Calculated properties

We ran r2SCAN+rVV10 on LiCl (100) on BaSiF₆ (10-10) and found that its work of separation (WoS) is 0.292 J m⁻², its shortest interatomic distance across the interface is 1.91 angstrom and its interface dipole potential step ΔV is -0.228 eV. We ran r2SCAN+rVV10 on R-3m Pt2Te3(0001) on Fm-3m Ir(111) and found that its work of separation (WoS) is 1.94 J m⁻², its shortest interatomic distance across the interface is 2.57 angstrom and its ΔΦ (Pt₂Te₃ relative to Ir) is -0.918 eV.